Q: What does r²SCAN+rVV10 give for Mn2RhTe6 (C2/m)?
A: The atomic volume is 25.6 Å^3/atom.

Task: estimate the DFT (r2SCAN) result for orthorhombic lanthanum rhodate.
Answer: bulk modulus B_0 191 GPa

Task: estimate the DFT (PBEsol) result for Ba7TiO2(O2)7 (Cm).
Answer: net magnetization 0.00 Bohr magnetons per atom

Task: estimate the r²SCAN+rVV10 result for the ThWSi2(112) surface (Pnma).
Answer: surface energy per unit area 1.80 J m-2

Q: What does r²SCAN+rVV10 give for ZnMnSi2O6 (C2/c)?
A: The maximum local magnetic moment is 4.19 μ_B, the volume magnetization μ_0M is 0.00 T and the min(E_non-FM) − E_FM is -2 meV per magnetic atom.

Q: What does hybrid DFT (HSE06) give for BaZnO2 (P3121)?
A: The calculated smallest direct band-gap energy E_g,dir is 4.00 eV, the ρ is 5.79 g cm⁻³ and the energy relative to the most stable decomposition products is -16 meV atom⁻¹.

Task: estimate the DFT (r2SCAN) result for the LaZnSbO(102) surface (P4/nmm) (remark: on (102), next to La and O).
Answer: dissociation barrier of adsorbed H2 (r2SCAN) 0.75 eV, r2SCAN H2(g) dissociative chemisorption barrier 0.67 eV, H2 dissociated-state energy with the fragments next to each other (r2SCAN meta-GGA) 0.55 eV and r2SCAN transition-state energy for H2 dissociation 0.67 eV

Q: What does DFT (r2SCAN) give for the LaNb2Ge2(116) surface (I4/mmm)?
A: The workfunction is 3.69 eV.

Task: estimate the DFT (r2SCAN) result for the Ba9Sc2Si6O24(10-11) surface (R-3).
Answer: ionization energy 4.77 eV

Task: estimate the r²SCAN+rVV10 result for CrSn3Ge8Te12 (Cm).
Answer: net magnetization 0.17 Bohr magnetons per atom

Task: estimate the DFT (PBEsol) result for Ti3GaC2 (P63/mmc).
Answer: G-modulus 135 GPa and modulus of elasticity 321 GPa

Task: estimate the BEEF-vdW, on RPBE's structures result for the alpha-molybdenum disilicide(110) surface (I4/mmm).
Answer: ΔE_ads of H* (DFT, BEEF-vdW) -0.03 eV, adsorption energy ΔE_ads of CO calculated with the BEEF-vdW functional -1.70 eV and BEEF-vdW adsorption energy of H relative to that of CO 1.67 eV

Q: What does the study of doping limits (r²SCAN, against HSE06's band edges) give for CaZrN2 (R-3m)?
A: The n-type doping limit below the conduction band minimum is -1.07 eV, the Fermi-level limit for hole doping, measured upward from the top of the valence band is 0.55 eV and the higher of the two doping limits, each measured into the gap from its band edge is 0.55 eV.

Q: What does DFT (r2SCAN) give for the (100) surface of MnFeAl4 (Cmmm)?
A: The workfunction is 4.33 eV.

Task: estimate the DFT (r2SCAN) result for GdAgSe2 (R-3m).
Answer: ρ 7.17 g cm⁻³, energy relative to the most stable decomposition products 42 meV atom⁻¹ and E_coh per atom 4.35 eV/atom
In the lab, GdAgSe2 (tetragonal, AgYbS2 type, I41md) shows a density of 7.03 g/cm³ (X-ray).

Task: estimate the DFT (r2SCAN) result for RaSrV4N8 (P-31m).
Answer: ρ 4.99 g cm⁻³, energy relative to the most stable decomposition products -24 meV atom⁻¹ and E_coh per atom 5.47 eV/atom